With transition-state theory on ωB97M-V//r2SCAN+rVV10, we obtain for the reaction [C6H5N]H* + Y(MeCp)3 → [C6H5N]Y(MeCp)2* + MeCpH (Y(MeCp)3 = tris(methylcyclopentadienyl)yttrium) at a full inhibitor layer of aniline (bound by aniline + OH* → C6H6N* + H2O; 4.2 per nm²) on a-HfO2 with an OH site density of 6.7 sites/nm² (cell footprint 1.19 nm², gas pressure set to 10 Pa) (remark: not checked against measurements; from a constrained structure, not a true saddle; one patch of a glass that a learned potential made; with estimated vibrations) a log10 of the rate constant of the reaction from the adsorbed state in s⁻¹ (250 °C) of -23.8. With rev-vdW-DF2//r2SCAN+rVV10, we obtain for Co(CO)3(NO) adsorbed on pristine (100) surface of TiN (cell footprint 1.16 nm²) (remark: not checked against measurements; its electronic state is in doubt; the adsorbed molecule has a nearly broken bond) a molecular adsorption energy (negative if bound) of -1.92 eV. Calculations on the reaction [C10H22Si]H* + RuO4 → [C10H22Si]ORuO2(OH)* at a full inhibitor layer of (dimethylamino)dimethyl(octyl)silane (bound by SiMe2(nOct)(NMe2) + H* → SiC10H23* + C2H7N; 2.8 per nm²), less one molecule per cell, on a-SiO2 with an OH site density of 4.1 sites/nm² (cell footprint 1.45 nm², gas pressure set to 10 Pa) with transition-state theory on r2SCAN+rVV10 (remark: not checked against measurements; one patch of a glass that a learned potential made; the reference layer relaxed to a lower form; the slab has a lower form; with estimated vibrations) yield a log10 of the net rate per site in s⁻¹, ignoring competing reactions (150 °C) of -4.8, a log10 of the net rate per site in s⁻¹, ignoring competing reactions (250 °C) of -3.7 and a log10 of the net rate per site in s⁻¹, ignoring competing reactions (350 °C) of -3.3. With r2SCAN+rVV10, we obtain for tricarbonyl(cycloheptatriene)molybdenum adsorbed on a full inhibitor layer of pyridine (bound by pyridine → C5H4N* + ½ H2; 4.7 per nm²), less one molecule per cell, on bare W(110) (1.48 nm² cell) a shortest distance from the molecule's H to an inhibitor's H of 2.10 Å, a height of the precursor's Mo above the undisturbed layer's top heavy atom of 2.1 Å and a net Bader charge of the adsorbed molecule of -0.05 e. Calculations on the reaction Ru(tmm)(CO)3 → Ru(tmm)(CO)2* + CO* (Ru(tmm)(CO)3 = tricarbonyl(trimethylenemethane)ruthenium) at a full inhibitor layer of benzoic acid (bound by PhCOOH → C7H5O2* + ½ H2; 1.9 per nm²), less one molecule per cell, on bare Ru(0001) surface (cell footprint 1.57 nm²) with rev-vdW-DF2//r2SCAN+rVV10 (remark: not checked against measurements; from a constrained structure, not a true saddle) yield a transition-state energy (relative to the separated reactants) of -3.24 eV, an activation barrier (from the adsorbed state) of 0.12 eV and a shift of the transition-state energy by the inhibitor (inhibited less uninhibited surface, each at its best site) of 0.10 eV. Calculations on the reaction Ru(EtCp)(dmpd) → C14H19Ru* + H* (by C-H scission; Ru(EtCp)(dmpd) = (2,4-dimethylpentadienyl)(ethylcyclopentadienyl)ruthenium) at a full inhibitor layer of acetylacetone (enol) (bound by Hacac → C5H7O2* + ½ H2; 2.7 per nm²) on bare Cu(111) surface (cell footprint 1.48 nm², gas pressure set to 10 Pa) with transition-state theory on r2SCAN+rVV10 (remark: not checked against measurements; an unconfirmed saddle; assumes that the H is carried off; the inhibitors move aside, over an unknown barrier; with estimated vibrations) yield a log10 of the net rate per site in s⁻¹, ignoring competing reactions (150 °C) of -17.2, a log10 of the net rate per site in s⁻¹, ignoring competing reactions (250 °C) of -14.1 and a log10 of the net rate per site in s⁻¹, ignoring competing reactions (350 °C) of -12.0.